First-principles data

Q: What does PBE+D3(BJ) give for ordered WS1.25Se0.75 (space group Pm, No. 6) (Pm-type order, 54% pairs of dissimilar atoms)?
A: The relative energy taking the Pm atomic ordering with 25% unlike-species pairs as zero is -1.592 meV per atom.